Simulation summary

an isolated Cr atom on suspended defect-free single-layer 2H-WSe<sub>2</sub>, strained 6% biaxially in tension (at the site where it adsorbs) was studied in r²SCAN+rVV10 (remark: this method missed its lab check), where its distance from the sheet's mid-plane equals 2.92 Å.
one tin atom on an unsupported 1H-WSe<sub>2</sub> monolayer with two neighbouring columns of selenium removed (at the site where it adsorbs) was studied in r²SCAN+rVV10 (remark: this method missed its lab check), where its distance from the sheet's mid-plane equals 2.36 Å.
individual Mg atom on a free-standing 1H-MoTe<sub>2</sub> membrane with a single-atom Mo vacancy (at the site where it adsorbs) was studied in r²SCAN+rVV10 (remark: this method missed its lab check), where its distance from the sheet's mid-plane equals 0.12 Å.
Within r²SCAN+rVV10, one O atom on free-standing monolayer h-BN with a single B vacancy whose 3 rim atoms are replaced by O (at the point of landing) is found to have a distance from the sheet's mid-plane of 1.39 Å, a Bader charge of O of -0.88 e, a magnetic moment in the PAW sphere of O of 0.00 μB, a shortest distance from the guest O to the sheet's B of 1.43 Å, a shortest distance from the guest O to the sheet's N of 1.51 Å and a largest displacement of an atom of the sheet of 0.72 Å.